At the r2SCAN meta-GGA level, La2NiPtGe4 (Amm2) (1 + 1 superlattice) shows an avg. distance from Pt to its 5 NNs of 2.516 Å.
According to HSE06 hybrid DFT, the W-Ir compound WIr$_{2}$ (C2/m) has an electronic DOS in a window of about ±0.4 eV centered on the Fermi energy of 0.639 states/eV per atom.
At the N12-SX level, a sheet of BSe (two layers, turned 180°, Se over Se) shows an electron affinity χ of 2.50 eV.
According to GLLB-SC, SnPbMg$_{2}$Se$_{2}$Te$_{2}$ (P3m1) (periodic 2/2 multilayer) has a direction-averaged hole mass m$_{h}$ (harmonic mean) of 0.816 mₑ.
At the PBEsol+D3 level, an ultrathin sheet of tin mercury selenide SnHgSe$_{2}$ (bilayer, 0° twist, Se atop Se) (remark: doubtful) shows an ionisation energy of 4.36 eV.
According to HSEsol, ordered AgZn$_{0.5}$Cd$_{0.5}$In$_{0.5}$Ga$_{0.5}$ (Pm) (periodic 1/1 multilayer) has a calculated band gap of 0.00 eV.
At the r2SCAN meta-GGA level, CdPbAsP (P-4) (2 + 2 superlattice) shows a density of 6.198 g/cm³, a nearest-neighbor distance averaged over all atoms of 2.619 Å, a cell length a of 6.112 Å, a lattice parameter c of 12.21 Å, an avg. distance from P to its 4 NNs of 2.611 Å and an avg. distance from As to its 4 NNs of 2.683 Å.
At the PET-OMat-S (machine-learned potential) level, Rb$_{2}$MnBr$_{2}$Cl$_{2}$ (I4/mmm) (periodic 1/1 multilayer) (remark: not the ground state) shows an arithmetic mean of the Voigt and Reuss shear moduli of 7.71 GPa, an isotropic Young's modulus in the Voigt–Reuss–Hill (VRH) scheme of 20.13 GPa, a C$_{11}$ of 32.76 GPa, a C$_{12}$ of 11.43 GPa, a C$_{13}$ of 10.04 GPa and a C$_{33}$ of 27.53 GPa.
At the HSE06 hybrid DFT level, the Pt-Pd-Ni-Al compound PtPdNiAl (Pmmm) shows a calculated band gap of 0.00 eV.
According to r2SCAN meta-GGA, ordered Cd$_{0.75}$Mg$_{0.25}$Se$_{0.5}$S$_{0.5}$ (R3m) (periodic 2/2 multilayer) has a formation energy from the elements of -0.96 eV atom⁻¹.
According to r2SCAN meta-GGA, the cobalt aluminum germanide CoAlGe (Pnma) has a volume of 14.2 Å^3/atom.
At the BEEF-vdW level, the Fe-Mo-Co-Pt compound FeMoCoPt (P4/mmm) (periodic 2/2 multilayer) (remark: doubtful) shows a net magnetic moment μ of 0.90 μB/atom.
According to PBEsol+DMFT, Zn3Co (I4/mmm) has a maximum dynamically screened moment of a d shell in the paramagnetic state of 0.378 μ_B, a largest unscreened (instantaneous) d-shell local moment of 1.329 μ_B and a quasiparticle mass renormalization of 1.611.
At the r2SCAN meta-GGA level, CaMgZn$_{2}$O$_{2}$S$_{2}$ (P3m1) (periodic 1/1 multilayer) shows a volume of 16.1 Å^3/atom.
According to rMS-RPBEl, the tin selenide Sn$_{3}$Se (Pmm2) has a formation energy from the elements of -0.11 eV atom⁻¹.
According to HSE06 hybrid DFT, the tantalum titanium silicide TaTiSi (P4/mbm) (periodic 1/1 multilayer) has an electronic DOS in a window of about ±0.4 eV centered on the Fermi energy of 0.458 states/eV per atom.
According to MACE-MPA-0 (machine-learned potential), YInCO (P63mc) has a formation energy from the elements of -1.17 eV atom⁻¹.
At the HSE06 hybrid DFT level, HfZrN2 (P63/mmc) shows a calculated band gap of 0.00 eV.
At the TM level, the lanthanum nickel copper arsenide La$_{2}$NiCuAs$_{2}$ (P-6m2) shows a volume of 20.5 Å^3/atom.
At the PBEsol+DMFT level, Ti$_{2}$CO (P4/mmm) shows a calculated band gap of 0.00 eV.
At the r2SCAN meta-GGA level, CVMo (P3m1) (periodic 3/3 multilayer) shows a density of 7.523 g/cm³, a nearest-neighbor distance averaged over all atoms of 2.063 Å, a cell length a of 2.974 Å, a lattice parameter c of 13.74 Å, an avg. distance from V to its 3 NNs of 2.033 Å and an avg. distance from Mo to its 3 NNs of 2.108 Å.
At the HSE06 hybrid DFT level, ordered Fe$_{2}$TiSi$_{0.5}$Ge$_{0.5}$ (P4/mmm) (periodic 3/3 multilayer) shows a volume of 11.4 Å^3/atom.
According to TM, the ruthenium carbide RuC$_{2}$ (Pmmn) (remark: doubtful: it relaxed to a cell whose proportions differ from the given one's by over 8%) has a formation energy from the elements of 0.52 eV atom⁻¹.
According to HSE06 hybrid DFT, the gadolinium molybdenum oxide Gd$_{2}$MoO$_{2}$ (I4/mmm) has a net magnetic moment μ of 3.61 μB/atom.